DFT-r2SCAN predicts that Cs2RbH3 (P-3m1, trigonal) has a bulk modulus of 10 GPa.